MoAsF (space group R3m, rhombohedral), +0.75% uniaxial deformation along [1-100]; PBE+D3(BJ); energy relative to the unstrained structure: 0.420 meV per atom; applied uniaxial stress (σ > 0 for tension): 1.304 GPa
indium gallium aluminum arsenide In2GaAl2As5 (space group R3m, rhombohedral), biaxially strained by -3% in the (11-20) plane; PBE+D3(BJ); energy relative to the unstrained structure: 18.43 meV per atom; average in-plane normal stress (+ tensile, − compressive): -3.938 GPa
cubic perovskite SrNbO3 (space group Pm-3m), +2.4% biaxial strain in the (001) plane, other dimensions held; SCAN (remark: doubtful: it includes the strain energy of another functional's geometry); energy relative to the unstrained structure: 34.24 meV per atom
aluminum indium arsenide Al3InAs4 (space group P-43m, cubic), -1% uniaxial deformation along [110]; DFT (PBE); energy relative to the unstrained structure: 0.754 meV per atom; applied uniaxial stress (σ > 0 for tension): -0.961 GPa
cubic ScN, biaxially strained by +1.6% in the (001) plane; SCAN; energy relative to the unstrained structure: 6.054 meV per atom; average in-plane normal stress (+ tensile, − compressive): 6.494 GPa
Cs2AgSbCl6 double perovskite (space group Fm-3m, cubic), (001) plane strained biaxially by +3%, remaining dimensions unchanged; PET-OMat-S (machine-learned potential); energy relative to the unstrained structure: 7.421 meV per atom; average in-plane normal stress (+ tensile, − compressive): 1.108 GPa
GeSi2O6 (space group C2, monoclinic), biaxially strained by -1% in the (001) plane; DFT (PBEsol); energy relative to the unstrained structure: 0.925 meV per atom; average in-plane normal stress (+ tensile, − compressive): -0.770 GPa
Ge3Si3N8 (space group Pm, monoclinic), biaxially strained by -2% in the (010) plane; PET-OMat-S (machine-learned potential); energy relative to the unstrained structure: 13.57 meV per atom; average in-plane normal stress (+ tensile, − compressive): -9.465 GPa
Pt2SSe3 (space group P3m1, trigonal), +2.4% [11-20] uniaxial strain, lateral dimensions fixed; PBE+D3(BJ); energy relative to the unstrained structure: 6.571 meV per atom; applied uniaxial stress (σ > 0 for tension): 4.503 GPa
α-GeTe (space group R3m, rhombohedral), biaxially strained by +0.8% in the (11-20) plane; PET-OMat-S (machine-learned potential); energy relative to the unstrained structure: 0.623 meV per atom; average in-plane normal stress (+ tensile, − compressive): 0.409 GPa
ZrNBr, two-dimensional (2D) nanosheet, +2% equibiaxial in-plane strain; DFT-LDA; energy relative to the unstrained structure: 9.904 meV per atom; average in-plane stress (tensile positive): 3.276 N/m
KNaNiF4 (space group Fmm2), -2% biaxial strain in the (110) plane; PET-OMat-S+D3(BJ) (machine-learned potential); energy relative to the unstrained structure: 3.433 meV per atom; average in-plane normal stress (+ tensile, − compressive): -2.031 GPa
Zr-W-Mo compound ZrWMo (space group Imma, orthorhombic), biaxially strained by -0.5% in the (001) plane; MACE-MPA-0 (machine-learned potential); energy relative to the unstrained structure: 0.753 meV per atom; average in-plane normal stress (+ tensile, − compressive): -1.309 GPa
CdZnSnO4 (space group Imma), -1.6% biaxial strain in the (010) plane; PET-MAD-S 1.6 (machine-learned potential); energy relative to the unstrained structure: 4.791 meV per atom; average in-plane normal stress (+ tensile, − compressive): -3.805 GPa
TiTa4VC4 (space group C2/m), +2% biaxial strain in the (001) plane, other dimensions held; PET-OMat-S (machine-learned potential); energy relative to the unstrained structure: 16.69 meV per atom; average in-plane normal stress (+ tensile, − compressive): 10.45 GPa
WMoS2Se2 (space group P3m1, trigonal), biaxially strained by +0.75% in the (0001) plane; PET-MAD-S 1.6+D3(BJ) (machine-learned potential); energy relative to the unstrained structure: 1.599 meV per atom; average in-plane normal stress (+ tensile, − compressive): 1.780 GPa
GeSc2Se2Te2 (space group I-4m2), -1% biaxial strain in the (001) plane; PET-OMat-S (machine-learned potential); energy relative to the unstrained structure: 2.349 meV per atom; average in-plane normal stress (+ tensile, − compressive): -1.463 GPa
α-CsPbBr3, biaxially strained by -2% in the (111) plane; SCAN; energy relative to the unstrained structure: 2.307 meV per atom; average in-plane normal stress (+ tensile, − compressive): -0.433 GPa
cubic LaAlO3, +3% [111] uniaxial strain, lateral dimensions fixed; DFT-LDA; energy relative to the unstrained structure: 12.20 meV per atom; applied uniaxial stress (σ > 0 for tension): 12.18 GPa
cadmium chloride CdCl2, two-dimensional (2D) nanosheet, in-plane uniaxial ε = +1%, ⊥ shortest lattice translation; DFT (PBEsol); energy relative to the unstrained structure: 0.179 meV per atom; uniaxial stress (tension positive): 0.271 N/m
4H-SiC (space group P63mc), +2.4% biaxial strain in the (0001) plane, other dimensions held; PET-OMAD-S+D3(BJ) (machine-learned potential); energy relative to the unstrained structure: 20.96 meV per atom; average in-plane normal stress (+ tensile, − compressive): 13.07 GPa
InAlPAs (space group R3m, rhombohedral), biaxially strained by -2% in the (10-10) plane; GFN1-xTB (tight binding); energy relative to the unstrained structure: 3.050 meV per atom; average in-plane normal stress (+ tensile, − compressive): -1.054 GPa
scandium gallium aluminum nitride ScGaAl2N4 (space group Pm, monoclinic), biaxially strained by +0.8% in the (001) plane; PET-MAD-S 1.6 (machine-learned potential); energy relative to the unstrained structure: 1.482 meV per atom; average in-plane normal stress (+ tensile, − compressive): 2.542 GPa
SiS2-type BeCl2, biaxially strained by +3.6% in the (001) plane; PET-OMat-S+D3(BJ) (machine-learned potential); energy relative to the unstrained structure: 2.922 meV per atom; average in-plane normal stress (+ tensile, − compressive): 0.525 GPa
yttrium scandium indium nitride YSc2InN4 (space group P2/m, monoclinic), +1% [001] uniaxial strain, lateral dimensions fixed; PET-MAD-S 1.6 (machine-learned potential); energy relative to the unstrained structure: 1.402 meV per atom; applied uniaxial stress (σ > 0 for tension): 3.498 GPa
cadmium zinc sulfide CdZn4S5 (space group R3m, rhombohedral), biaxially strained by -1.2% in the (0001) plane; PET-OMAD-S (machine-learned potential); energy relative to the unstrained structure: 2.528 meV per atom; average in-plane normal stress (+ tensile, − compressive): -1.685 GPa
zirconium titanium nitride ZrTi3N4 (space group Cmmm, orthorhombic), (001) plane strained biaxially by +1.6%, remaining dimensions unchanged; PET-MAD-S 1.6 (machine-learned potential); energy relative to the unstrained structure: 9.058 meV per atom; average in-plane normal stress (+ tensile, − compressive): 8.645 GPa
cubic BaTiO3 (space group Pm-3m), +2.4% biaxial strain in the (001) plane, other dimensions held; r2SCAN meta-GGA; energy relative to the unstrained structure: 17.19 meV per atom; average in-plane normal stress (+ tensile, − compressive): 8.900 GPa
C49 TiSi2 (space group Cmcm), +0.5% biaxial strain in the (010) plane; PET-MAD-S 1.6 (machine-learned potential); energy relative to the unstrained structure: 0.695 meV per atom; average in-plane normal stress (+ tensile, − compressive): 1.609 GPa
lithium niobium sulfide Li3NbS4 (space group P-43m, cubic), (001) plane strained biaxially by +2.25%, remaining dimensions unchanged; DFT (PBEsol); energy relative to the unstrained structure: 2.181 meV per atom; average in-plane normal stress (+ tensile, − compressive): 0.674 GPa
BaZrSi3O9 (space group P-6c2), -4.5% biaxial strain in the (0001) plane; PET-MAD-S 1.6+D3(BJ) (machine-learned potential); energy relative to the unstrained structure: 31.13 meV per atom; average in-plane normal stress (+ tensile, − compressive): -8.160 GPa
ZnSiO3 (space group Imm2, orthorhombic), biaxially strained by +1.2% in the (100) plane; MACE-MPA-0 (machine-learned potential); energy relative to the unstrained structure: 3.235 meV per atom; average in-plane normal stress (+ tensile, − compressive): 4.560 GPa